First-principles data

| Compound | Symmetry | Theory | Remark | Formation energy from the elements [eV atom⁻¹] |
|---|---|---|---|---|
| Ni2AsCl | P4mm | rev-vdW-DF2 | - | -0.1 |
| ZnHgCdTe$_{3}$ | P3m1 | PBE+D3 | doubtful: it includes the strain energy of another functional's geometry | -0.3 |
| SnMg$_{2}$Cd | F$\bar{4}$3m | PET-OMat-S (machine-learned potential) | - | 0.0 |
| Nb$_{2}$TiHfSi$_{8}$ | Imm2 | DFT (PBEsol) | - | -0.6 |